{"compound": "decomposition of surface-bound CH3CH2CH2CH2 to surface-bound CH3CH2CH2CH and hydrogen adatom on Co(0001)", "method": "optB88-vdW//rev-vdW-DF2", "remark": "the same calculation in rev-vdW-DF2 missed its lab check", "activation barrier from the adsorbed reactant [eV]": 0.52}
{"compound": "the reaction SiClF3* → SiF3* + Cl* on Si-terminated PtSi(011) (axes b < a < c)", "method": "rev-vdW-DF2", "remark": "this method missed its lab check", "activation barrier from the adsorbed reactant [eV]": 0.53, "energy of the transition state relative to the gas-phase reactant [eV]": 0.27}
{"compound": "H-H bond scission in adsorbed H2 to give 2 H* on Ru(10-11)", "method": "optB88-vdW//rev-vdW-DF2", "remark": "the same calculation in rev-vdW-DF2 missed its lab check; it probably has a faster way to split", "activation barrier from the adsorbed reactant [eV]": 0.05, "energy of the transition state relative to the gas-phase reactant [eV]": -0.42}
{"compound": "reaction Ti(N(CH3)2)2Cl* → Ti(N(CH3)2)Cl* + N(CH3)2* on Al-terminated γ-TiAl(110)", "method": "optB88-vdW//rev-vdW-DF2", "remark": "the same calculation in rev-vdW-DF2 missed its lab check", "activation barrier from the adsorbed reactant [eV]": 0.87}
{"compound": "BC* → B* + C* on the Rh(111) surface", "method": "optB88-vdW//rev-vdW-DF2", "remark": "the same calculation in rev-vdW-DF2 missed its lab check", "activation barrier from the adsorbed reactant [eV]": 0.84}
{"compound": "the reaction Si(CH3)3(OC(CH3)(CHC(CH3)(O)))* → acac* + Si(CH3)3* on Mo(110)", "system": "acac: acetylacetonate", "method": "RPBE//rev-vdW-DF2", "remark": "it probably has a faster way to split", "activation barrier from the adsorbed reactant [eV]": 0.85, "energy of the transition state relative to the gas-phase reactant [eV]": 0.13}
{"compound": "BN* + * → B* + N* on Ir(211), with * a surface site", "method": "rev-vdW-DF2", "remark": "this method missed its lab check; the barrier may be too low, as DFT didn't follow the whole path", "activation barrier from the adsorbed reactant [eV]": 1.28}
{"compound": "bond-breaking step that turns adsorbed CH3CCHN(CH3)CH3 into adsorbed CH3CCN(CH3)CH3 plus hydrogen adatom on Al/Ni-terminated NiAl(110)", "method": "RPBE//rev-vdW-DF2", "activation barrier from the adsorbed reactant [eV]": 0.69}
{"compound": "*SiClF → *SiCl + *F on t-WSi2(112) (tetragonal phase, Si-terminated)", "method": "optB88-vdW//rev-vdW-DF2", "remark": "the same calculation in rev-vdW-DF2 missed its lab check", "activation barrier from the adsorbed reactant [eV]": 0.78}
{"compound": "reaction NbH3(Cp)* → NbH2(Cp)* + H* on Si-terminated NbSi2(10-12)", "method": "r2SCAN+rVV10//rev-vdW-DF2", "remark": "the same calculation in rev-vdW-DF2 missed its lab check; the surface itself rearranges", "activation barrier from the adsorbed reactant [eV]": 0.33}
{"compound": "reaction cyclo[CH(SiH)CHCHCHCH]* → (Cp)* + SiH* on Si-terminated Mo3Si(110)", "method": "r2SCAN+rVV10//rev-vdW-DF2", "remark": "the same calculation in rev-vdW-DF2 missed its lab check", "activation barrier from the adsorbed reactant [eV]": 0.62}
{"compound": "the reaction CH3CCC(CH3)O* → CH3C(O)CCCH2* + H* on Ru/Si-terminated CsCl-type RuSi(110)", "method": "optB88-vdW//rev-vdW-DF2", "remark": "the same calculation in rev-vdW-DF2 missed its lab check", "activation barrier from the adsorbed reactant [eV]": 0.92, "energy of the transition state relative to the gas-phase reactant [eV]": -1.70}
{"compound": "the reaction Mo(NH)(OH)Cl* → Mo(NH)Cl* + OH* on Mo/N-terminated β-Mo2N(001)", "method": "r2SCAN+rVV10//rev-vdW-DF2", "remark": "the same calculation in rev-vdW-DF2 missed its lab check", "activation barrier from the adsorbed reactant [eV]": 0.70}
{"compound": "SiH3OC(CH3)(CHC(CH3)(O))* → SiH2OC(CH3)(CHC(CH3)(O))* + H* on Cu(111)", "method": "rev-vdW-DF2", "remark": "this method missed its lab check; a lower, chelated state may have been missed; it probably has a faster way to split", "activation barrier from the adsorbed reactant [eV]": 0.01}
{"compound": "CH2NHC* → CH2NC* + H* on the Si-terminated CoSi2(111) surface", "method": "RPBE//rev-vdW-DF2", "activation barrier from the adsorbed reactant [eV]": 1.44}
{"compound": "reaction Al(N(CH3)2)Cl* → AlCl* + N(CH3)2* on Al-terminated θ-CuAl2(001)", "method": "r2SCAN+rVV10//rev-vdW-DF2", "remark": "the same calculation in rev-vdW-DF2 missed its lab check; the surface itself rearranges", "activation barrier from the adsorbed reactant [eV]": 1.26}